- TaIr in Pmma: TASK (remark: not checked against measurements; the lattice has imaginary phonons at 295 K in one or more functionals) total Fermi surface area, summed over both spins 34.1 Å⁻², ⟨vF⟩ 5.64 ×10⁵ m/s, DOS at EF 0.665 states/(eV atom)